formula & symmetry & system & method & remark & result \\
\hline
B1 neptunium monotelluride & - & - & DFT (r2SCAN) & - & mean density of states in a window of roughly ±0.2 eV centred on E$_F$ 2.476 states/eV per atom; average band velocity magnitude at E$_F$ 1.080 10⁵ m/s; spin polarisation of the electronic states near the Fermi level 85.61 %; maximum site-projected spin moment 4.091 μB \\
Hf3Cr2C2N3 & I4mm & - & DFT (r2SCAN) & - & mean density of states in a window of roughly ±0.2 eV centred on E$_F$ 0.226 states/eV per atom; spin polarisation of the electronic states near the Fermi level 44.28 %; maximum site-projected spin moment 3.048 μB \\
Fe6Ga2N & P4/mmm & - & HLE17 & - & mean density of states in a window of roughly ±0.2 eV centred on E$_F$ 0.598 states/eV per atom; spin polarisation of the electronic states near the Fermi level -56.25 %; maximum site-projected spin moment 2.609 μB \\
CuNi$_3$Au$_3$In$_3$ & P3m1, #156 & - & DFT (r2SCAN) & - & mean density of states in a window of roughly ±0.2 eV centred on E$_F$ 0.433 states/eV per atom \\
ZrNi$_2$Si$_5$ & I4/mmm, #139 & - & DFT (PBEsol) & - & mean density of states in a window of roughly ±0.2 eV centred on E$_F$ 0.607 states/eV per atom \\
AuCuGaAl & F$\bar{4}$3m, #216 & - & hybrid DFT (HSE06) & - & mean density of states in a window of roughly ±0.2 eV centred on E$_F$ 0.368 states/eV per atom; average band velocity magnitude at E$_F$ 9.944 10⁵ m/s \\
PuPt & Cmcm, #63 & - & hybrid DFT (HSE06) & - & mean density of states in a window of roughly ±0.2 eV centred on E$_F$ 0.498 states/eV per atom; spin polarisation of the electronic states near the Fermi level 16.51 %; maximum site-projected spin moment 4.822 μB \\
Mo$_3$Sn & Pm$\bar{3}$n, #223 & in the unit cell of Cr$_3$Sn & DFT (PBEsol) & - & mean density of states in a window of roughly ±0.2 eV centred on E$_F$ 0.384 states/eV per atom \\
Mg$_2$RuPdZn & Imm2, #44 & - & DFT (PBEsol) & - & mean density of states in a window of roughly ±0.2 eV centred on E$_F$ 0.366 states/eV per atom \\
La$_3$In$_4$Ge$_2$ & C2/m, #12 & -1.5% equibiaxial strain in (001) & hybrid DFT (HSE06) & - & mean density of states in a window of roughly ±0.2 eV centred on E$_F$ 0.295 states/eV per atom; E$_{strain}$ 6.602 meV/atom; mean in-plane normal stress in the tension-positive convention -2.659 GPa \\
ZrNiGe$_4$ & P4/mmm, #123 & - & MS2 & - & mean density of states in a window of roughly ±0.2 eV centred on E$_F$ 0.428 states/eV per atom \\
Hf3NiO & Cmcm & - & BEEF-vdW & - & mean density of states in a window of roughly ±0.2 eV centred on E$_F$ 0.681 states/eV per atom \\
Ta3Co3Cu4 & P3m1 & - & DFT (r2SCAN) & - & mean density of states in a window of roughly ±0.2 eV centred on E$_F$ 0.686 states/eV per atom; spin polarisation of the electronic states near the Fermi level -23.35 %; maximum site-projected spin moment 1.999 μB \\
Ni$_2$Pd$_2$In$_5$Bi & P3m1, #156 & - & r²SCAN+rVV10 & - & mean density of states in a window of roughly ±0.2 eV centred on E$_F$ 0.391 states/eV per atom \\
Ti$_5$Ge & P$\bar{6}$2m, #189 & - & DFT (PBEsol) & - & mean density of states in a window of roughly ±0.2 eV centred on E$_F$ 1.170 states/eV per atom \\
VPd$_7$ & I4/mmm, #139 & +1% equibiaxial strain in (110) & DFT (r2SCAN) & doubtful: the average over energy may be far from the value at the Fermi level itself, and can even change the other way & mean density of states in a window of roughly ±0.2 eV centred on E$_F$ 0.917 states/eV per atom \\